Q: What does r2SCAN meta-GGA give for an interstitial Ta atom in GaN (net spin 0 μB at charge +3 and 1 μB at charge +2) (remark: the same atoms are lower as another defect)?
A: The mass-weighted displacement ΔQ between charge states +3 and +2 is 3.61 amu^½ Å and the peak atomic displacement for the +3/+2 charge-state pair is 0.22 angstrom.

Task: estimate the HISS result for an interstitial H atom adjacent to an O self-interstitial in cubic In2O3 (net spin 1 μB at charge +2 and 0 μB at charge +1, in a metastable form at charge +1) (remark: the pair isn't bound at some charges).
Answer: mass-weighted displacement ΔQ between charge states +2 and +1 3.00 amu^½ Å and peak atomic displacement for the +2/+1 charge-state pair 0.34 angstrom

Task: estimate the DD-r2SCAN result for Ti on Hf's site in HfZrO4 (space group Pc) (net spin 0 μB at charge 0 and 1 μB at charge -1).
Answer: mass-weighted displacement ΔQ between charge states 0 and -1 1.96 amu^½ Å and peak atomic displacement for the 0/-1 charge-state pair 0.17 angstrom

Q: What does HISS give for substitutional In adjacent to an interstitial O atom in Si (net spin 1 μB at charge 0 and 0 μB at charge -1) (remark: the pair isn't bound at some charges)?
A: The mass-weighted displacement ΔQ between charge states 0 and -1 is 4.11 amu^½ Å and the peak atomic displacement for the 0/-1 charge-state pair is 0.78 angstrom.

Task: estimate the r2SCAN meta-GGA result for a Ge vacancy adjacent to an interstitial O atom in zinc-blende Si0.5Ge0.5 (space group F-43m, no. 216) (an ordered alloy, net spin 0 μB at charge 0 and 1 μB at charge -1, in a metastable form at charge -1).
Answer: mass-weighted displacement ΔQ between charge states 0 and -1 2.50 amu^½ Å and peak atomic displacement for the 0/-1 charge-state pair 0.15 angstrom

Q: What does r2SCAN meta-GGA give for Mg substituting for Si adjacent to an O vacancy in quartz (SiO2) (space group P3221, no. 154) (net spin 0 μB at charge 0 and 1 μB at charge -1, in a metastable form at charge 0) (remark: it has rearranged away from the named sites)?
A: The mass-weighted displacement ΔQ between charge states 0 and -1 is 5.77 amu^½ Å and the peak atomic displacement for the 0/-1 charge-state pair is 0.86 angstrom.

Q: What does HISS give for Pd substituting for Ga in CuAu-I ordered In0.5Ga0.5As (space group P-4m2, no. 115) (net spin 0 μB at charge +1 and 1 μB at charge 0)?
A: The mass-weighted displacement ΔQ between charge states +1 and 0 is 1.40 amu^½ Å and the peak atomic displacement for the +1/0 charge-state pair is 0.05 angstrom.

Task: estimate the r2SCAN meta-GGA result for Sc on Sn's site in rutile SnO2 (space group P42/mnm) (net spin 2 μB at charge +1 and 1 μB at charge 0) (remark: a lower electronic state was found; one charge would lose its carrier to a band; depends on the cell's size).
Answer: mass-weighted displacement ΔQ between charge states +1 and 0 0.55 amu^½ Å and peak atomic displacement for the +1/0 charge-state pair 0.02 angstrom

Q: What does DD-r2SCAN give for Se substituting for As adjacent to an As vacancy in GaAs (net spin 1 μB at charge -1 and 0 μB at charge -2, in a metastable form at charge -1) (remark: one charge is never the lowest (negative U); the same atoms are lower as another defect; it has rearranged away from the named sites)?
A: The mass-weighted displacement ΔQ between charge states -1 and -2 is 1.85 amu^½ Å and the peak atomic displacement for the -1/-2 charge-state pair is 0.10 angstrom.

Q: What does DD-r2SCAN give for Pt substituting for Al in alpha-Al2O3 (net spin 0 μB at charge +1 and 1 μB at charge 0)?
A: The mass-weighted displacement ΔQ between charge states +1 and 0 is 1.69 amu^½ Å and the peak atomic displacement for the +1/0 charge-state pair is 0.20 angstrom.

Q: What does HSE06 hybrid DFT give for Au on Ti's site in tetragonal SrTiO3 (space group I4/mcm) (net spin 1 μB at charge 0 and 0 μB at charge -1) (remark: one charge is never the lowest (negative U); depends on the cell's size; may include a distortion of the host itself)?
A: The mass-weighted displacement ΔQ between charge states 0 and -1 is 3.81 amu^½ Å and the peak atomic displacement for the 0/-1 charge-state pair is 0.36 angstrom.

Q: What does r2SCAN meta-GGA give for Au substituting for Zr in monoclinic ZrO2 (net spin 1 μB at charge 0 and 0 μB at charge -1) (remark: one charge is never the lowest (negative U))?
A: The mass-weighted displacement ΔQ between charge states 0 and -1 is 2.56 amu^½ Å and the peak atomic displacement for the 0/-1 charge-state pair is 0.24 angstrom.

Task: estimate the DD-r2SCAN result for an O self-interstitial in β-Ga2O3 (space group C2/m, no. 12) (net spin 0 μB at charge 0 and 1 μB at charge -1, in a metastable form at charge 0) (remark: one charge is never the lowest (negative U)).
Answer: mass-weighted displacement ΔQ between charge states 0 and -1 6.02 amu^½ Å and peak atomic displacement for the 0/-1 charge-state pair 0.90 angstrom

Task: estimate the HSE06 hybrid DFT result for N_O near the a-HfO2/a-In3GaZn2O8 interface (0.5 Å into the amorphous In3GaZn2O8 from interface 1, at a site bonded to 1 Ga + 1 Hf + 1 Zn) (remark: one site in one model; a metastable level; the glass itself may hold the carrier; this method missed its lab check; includes rebonding).
Answer: mass-weighted displacement ΔQ between charge states +1 and 0 13.0 amu^½ Å

Task: estimate the HSE06 hybrid DFT result for substitutional As adjacent to an interstitial H atom in cubic diamond (C) (net spin 1 μB at charge +1 and 0 μB at charge 0, in a metastable form at charge 0) (remark: the pair isn't bound at some charges).
Answer: mass-weighted displacement ΔQ between charge states +1 and 0 0.49 amu^½ Å and peak atomic displacement for the +1/0 charge-state pair 0.15 angstrom

Q: What does HSE06 hybrid DFT give for extra O atom at an interstitial site near the amorphous HfO2/amorphous SiO2 interface (5.3 Å into the amorphous HfO2 from interface 1, bonded to 2 O at charge +2, bonded to 3 Hf at charge -2) (remark: one site in one model; a metastable level; the defect moves or rebonds away from this site; not converged with the cell's size; this method missed its lab check; includes rebonding)?
A: The mass-weighted displacement ΔQ between charge states 0 and -1 is 13.8 amu^½ Å.

Q: What does HSE06 hybrid DFT give for interstitial O near the SiO2/4H-SiC interfaces on both polar faces (0.3 Å into the 4H-SiC from interface 1, the Si face, (0001), of 4H-SiC against SiO2, bonded to 1 C + 1 Si at charge 0, bonded to 2 Si at charge -2) (remark: one site in one model; the defect moves or rebonds away from this site; its depth differs with its charge; this method missed its lab check; includes rebonding)?
A: The mass-weighted displacement ΔQ between charge states 0 and -2 is 14.0 amu^½ Å.

Q: What does DD-r2SCAN give for a C-on-Si antisite defect adjacent to Cl substituting for C in 4H-SiC (on the hexagonal site of C and the quasi-cubic site of Si, net spin 0 μB at charge +3 and 1 μB at charge +2, in a metastable form at charge +2)?
A: The mass-weighted displacement ΔQ between charge states +3 and +2 is 0.68 amu^½ Å and the peak atomic displacement for the +3/+2 charge-state pair is 0.07 angstrom.

Q: What does DD-r2SCAN give for Au on Ti's site in rutile TiO2 (space group P42/mnm) (net spin 0 μB at charge -1 and 1 μB at charge -2) (remark: depends on the cell's size; a lower state was found)?
A: The mass-weighted displacement ΔQ between charge states -1 and -2 is 1.80 amu^½ Å and the peak atomic displacement for the -1/-2 charge-state pair is 0.14 angstrom.

Q: What does r2SCAN meta-GGA give for substitutional B adjacent to substitutional N in Ge (net spin 0 μB at charge 0 and 1 μB at charge -1) (remark: the pair isn't bound at some charges)?
A: The mass-weighted displacement ΔQ between charge states 0 and -1 is 1.03 amu^½ Å and the peak atomic displacement for the 0/-1 charge-state pair is 0.08 angstrom.

Q: What does HSE06 hybrid DFT give for In on Si's site near the interface of amorphous SiO2 on amorphous InGaZnO4 (0.2 Å into the amorphous SiO2 from interface 1, at a site bonded to 4 O) (remark: one site in one model; involves a charge at which the stack's own anions bond to each other; a charge may be bound only by the small cell; this method missed its lab check; includes rebonding)?
A: The mass-weighted displacement ΔQ between charge states +1 and 0 is 11.6 amu^½ Å.

Task: estimate the HSE06 hybrid DFT result for interstitial H near the interface of HfO2/SiO2 on Si0.75Ge0.25(001) strained to Si (3.7 Å into the Si0.75Ge0.25 from interface 1, the upper (001) face of Si0.75Ge0.25 against SiO2, bonded to 2 Si at charge +1, bonded to 1 Si at charge -1) (remark: one site in one model; this method missed its lab check; includes rebonding).
Answer: mass-weighted displacement ΔQ between charge states 0 and -1 5.7 amu^½ Å

Task: estimate the r2SCAN meta-GGA result for interstitial B in BN (space group F-43m) (net spin 0 μB at charge +3 and 1 μB at charge +2) (remark: one charge is never the lowest (negative U)).
Answer: mass-weighted displacement ΔQ between charge states +3 and +2 2.40 amu^½ Å and peak atomic displacement for the +3/+2 charge-state pair 0.66 angstrom

Task: estimate the r2SCAN meta-GGA result for Cr substituting for Si in Si2N2O (space group Cmc21, no. 36) (net spin 3 μB at charge -3 and 4 μB at charge -4) (remark: one charge is never the lowest (negative U); the same atoms are lower as another defect; the spin is unsure; an unsure charge correction; one charge would lose its carrier to a band).
Answer: mass-weighted displacement ΔQ between charge states -3 and -4 1.70 amu^½ Å and peak atomic displacement for the -3/-4 charge-state pair 0.13 angstrom

Task: estimate the HSE06 hybrid DFT result for interstitial O near the interface of amorphous Al2O3 on amorphous InGa3Zn2O8 (5.4 Å into the amorphous Al2O3 from interface 1, bonded to 1 Al + 1 O at charge 0, bonded to 3 Al at charge -2) (remark: one site in one model; a metastable level; this method missed its lab check; includes rebonding).
Answer: mass-weighted displacement ΔQ between charge states 0 and -1 7.2 amu^½ Å

Q: What does HSE06 hybrid DFT give for O substituting for Sb in GaSb (net spin 1 μB at charge 0 and 0 μB at charge -1, in a metastable form at charge -1) (remark: one charge is never the lowest (negative U))?
A: The mass-weighted displacement ΔQ between charge states 0 and -1 is 5.11 amu^½ Å and the peak atomic displacement for the 0/-1 charge-state pair is 0.50 angstrom.

Task: estimate the DD-r2SCAN result for P substituting for Se in 2H-WSe2 (space group P63/mmc, no. 194) (net spin 1 μB at charge 0 and 0 μB at charge -1) (remark: depends on the cell's size).
Answer: mass-weighted displacement ΔQ between charge states 0 and -1 0.84 amu^½ Å and peak atomic displacement for the 0/-1 charge-state pair 0.04 angstrom

Task: estimate the HSE06 hybrid DFT result for a Cu vacancy in Cu2O (space group Pn-3m, no. 224) (net spin 1 μB at charge 0 and 0 μB at charge -1, in a metastable form at charge 0).
Answer: mass-weighted displacement ΔQ between charge states 0 and -1 1.66 amu^½ Å and peak atomic displacement for the 0/-1 charge-state pair 0.11 angstrom

Task: estimate the HISS result for Re substituting for Cd in CdTe (net spin 4 μB at charge +1 and 5 μB at charge 0, in a metastable form at charge +1).
Answer: mass-weighted displacement ΔQ between charge states +1 and 0 6.71 amu^½ Å and peak atomic displacement for the +1/0 charge-state pair 0.19 angstrom

Q: What does HISS give for Si substituting for Hf in ferroelectric orthorhombic HfO2 (net spin 1 μB at charge +1 and 0 μB at charge 0)?
A: The mass-weighted displacement ΔQ between charge states +1 and 0 is 4.51 amu^½ Å and the peak atomic displacement for the +1/0 charge-state pair is 0.38 angstrom.

Task: estimate the HSE06 hybrid DFT result for interstitial C near the interface of Al2O3 on 4H-SiC(0001) (4.0 Å into the amorphous Al2O3 from interface 2, the C face, (000-1), of 4H-SiC against Al2O3, bonded to 1 Al + 2 O at charge +2, bonded to 5 Al at charge -4) (remark: one site in one model; the glass itself may hold the carrier; includes a wider rearrangement of the stack; its depth differs with its charge; this method missed its lab check; includes rebonding).
Answer: mass-weighted displacement ΔQ between charge states 0 and -3 26.8 amu^½ Å

Task: estimate the r2SCAN meta-GGA result for Rh substituting for Ge in rutile GeO2 (net spin 2 μB at charge +1 and 1 μB at charge 0).
Answer: mass-weighted displacement ΔQ between charge states +1 and 0 0.80 amu^½ Å and peak atomic displacement for the +1/0 charge-state pair 0.03 angstrom